Simulation summary

HSE06 + Boltzmann transport with a constant relaxation time run on SrAlSi (P-6m2, #187), r2SCAN structure (remark: the same calculation in r2SCAN missed its lab check on Hall coefficients for a constant mean free path; the mean Hall coefficient's sign depends on the scattering that is assumed) finished: ordinary weak-field Hall coefficient at 295 K (negative if electron-like) (field along a) = 1.00 ×10⁻¹⁰ m³/C, ordinary weak-field Hall coefficient at 295 K (negative if electron-like) (field along c) = -0.061 ×10⁻¹⁰ m³/C, ordinary weak-field Hall coefficient at 295 K (negative if electron-like) (averaged over directions) = 0.648 ×10⁻¹⁰ m³/C
DFT-r2SCAN run on chlorine-modified silicon (100) (starting surface: clean, p(2×2) asymmetric dimers, amount added: 6.8 atoms/nm²), recoil ejection of Cl from the surface, kick along the outward normal to the Cl atom, which has 1 Cl-Si bond to the surface and is outermost, 1.18 nm² cell at 0 K finished: length of its Cl-Si bond to the surface (before the kick) = 2.06 Å, Bader charge of the kicked Cl (before the kick) = -0.73 e